Within r2SCAN+rVV10, a WN(0001)/trigonal Si3N4(10-10) junction is found to have a shortest nearest-neighbor distance across the interface of 1.94 Å and an interface dipole of 1.01 eV.

I4/m Ti5Se4(100) on P-4m2 InGaP2(100) [zincblende (110)] was studied in r2SCAN+rVV10, where its shortest nearest-neighbor distance across the interface equals 2.53 Å and its interface dipole equals -1.00 eV.

a ScSi(010)/Sc2Te3(001) junction was studied in r2SCAN+rVV10, where its shortest nearest-neighbor distance across the interface equals 2.78 Å and its interface dipole equals -1.86 eV.

Within r2SCAN+rVV10, a Zr3Si(100)/SrBi2Ta2O9(100) junction is found to have a shortest nearest-neighbor distance across the interface of 2.05 Å.

Within r2SCAN+rVV10, a LaSb(100)/CaWO4(001) junction is found to have a shortest nearest-neighbor distance across the interface of 2.40 Å and an interface dipole of 0.14 eV.

Within r2SCAN+rVV10, a Ta3AlC2(0001)/MnS(100) junction is found to have a shortest nearest-neighbor distance across the interface of 2.55 Å and an interface dipole of 1.74 eV.

Within r2SCAN+rVV10, Fm-3m Au(111) on Aea2 Si2CN4(100) is found to have a shortest nearest-neighbor distance across the interface of 2.20 Å and an interface dipole of -0.39 eV.

Within r2SCAN+rVV10, a Hf5Si3(0001)/LaOF(101) junction is found to have a shortest nearest-neighbor distance across the interface of 2.05 Å and an interface dipole of 1.56 eV.

an Al(110)/BaB2Se6(001) junction was studied in r2SCAN+rVV10, where its shortest nearest-neighbor distance across the interface equals 2.42 Å and its interface dipole equals -0.42 eV.

Within r2SCAN+rVV10, P21/c MoO2(010) on R-3c TeO3(0001) is found to have a shortest nearest-neighbor distance across the interface of 1.71 Å and an interface dipole of -1.69 eV.

Pm-3m Ba3SnO(110) on R-3 ZnSnF6(01-12) was studied in r2SCAN+rVV10, where its shortest nearest-neighbor distance across the interface equals 2.35 Å and its interface dipole equals -3.97 eV.

a TaC(100)/Ba2ZrS4(001) junction was studied in r2SCAN+rVV10, where its shortest nearest-neighbor distance across the interface equals 2.81 Å and its interface dipole equals 0.20 eV.

Within r2SCAN+rVV10, an Ag(100)/OsSi(100) junction is found to have a shortest nearest-neighbor distance across the interface of 2.47 Å and an interface dipole of -0.67 eV.

a TaN(10-11) (P-62m)/Cu3VSe4(110) junction was studied in r2SCAN+rVV10, where its shortest nearest-neighbor distance across the interface equals 1.88 Å and its interface dipole equals -0.01 eV.

a Pt2Si(112)/Li3P(0001) junction was studied in r2SCAN+rVV10, where its shortest nearest-neighbor distance across the interface equals 2.34 Å and its interface dipole equals 3.07 eV.

Within r2SCAN+rVV10, a MnSb(10-11)/AlSb(110) junction is found to have a shortest nearest-neighbor distance across the interface of 2.56 Å and an interface dipole of -1.10 eV.

Within r2SCAN+rVV10, a TaSb2(001)/RbErO2(10-14) junction is found to have a shortest nearest-neighbor distance across the interface of 1.95 Å and an interface dipole of 3.69 eV.

a ZrMo2(111)/Mg2Sn(111) junction was studied in r2SCAN+rVV10, where its shortest nearest-neighbor distance across the interface equals 2.82 Å and its interface dipole equals 1.36 eV.

Within r2SCAN+rVV10, a TiAlN2(001) [rock salt (100)]/CdSnP2(100) junction is found to have a shortest nearest-neighbor distance across the interface of 2.37 Å and an interface dipole of -3.17 eV.

P63/mmc CrSb(0001) on Fm-3m ZrO2(111) was studied in r2SCAN+rVV10, where its shortest nearest-neighbor distance across the interface equals 2.05 Å and its interface dipole equals 0.10 eV.

Within r2SCAN+rVV10, a W5Si3(100)/4H SiC(10-10) junction is found to have a shortest nearest-neighbor distance across the interface of 2.01 Å and an interface dipole of -0.56 eV.

P6/mmm YSi2(10-10) on P63/mmc Na3As(10-11) was studied in r2SCAN+rVV10, where its shortest nearest-neighbor distance across the interface equals 2.36 Å and its interface dipole equals 2.53 eV.

Within r2SCAN+rVV10, a ZrGe(010)/Ta2O5(100) junction is found to have a shortest nearest-neighbor distance across the interface of 2.13 Å and an interface dipole of -0.91 eV.

Within r2SCAN+rVV10, a HoMg(100)/PbZrO3(001) junction is found to have a shortest nearest-neighbor distance across the interface of 2.14 Å and an interface dipole of 0.26 eV.